Task: estimate the r2SCAN+rVV10 result for the reaction Ga(CH3)2* → GaCH3* + CH3* (decomposition of an adsorbed fragment; the group's CH3 moves to a surface Al atom that is three or more bonds from its site, and its Ga atom bonds to a surface As atom that is two bonds from its site) at two bonded surface atoms (Al-CH3 and As-Ga(CH3)2) on otherwise clean AlAs(110) (1.36 nm² cell).
Answer: product-state bond length of the newly formed C–Al bond 1.97 Å and product-state bond length of the newly formed Ga–As bond 2.51 Å